Computed values

When MoRh4Pt3 in I4/mmm is calculated with r2SCAN meta-GGA, the field gradient Vzz (Mo) is -0.15 ×10²¹ V/m², the quadrupole coupling size (Mo) is 0.082 MHz, the highest NQR line (Mo) is 0.025 MHz and the field gradient's asymmetry (Rh) is 0.36.

We ran r2SCAN meta-GGA on NaSr2AmTi4O12 in P-42m and found that its field gradient Vzz (Na) is -0.44 ×10²¹ V/m², its field gradient's asymmetry (Na) is 0.12, its quadrupole coupling size (Na) is 1.12 MHz, its highest NQR line (Na) is 0.560 MHz, its field gradient Vzz (Ti) is -1.60 ×10²¹ V/m² and its field gradient's asymmetry (Ti) is 0.53.